Calculated properties

Formula; Space group; Functional; Calculated direct gap Eg,dir [eV]
orthorhombic ScMoN3; Ama2; WC; 1.272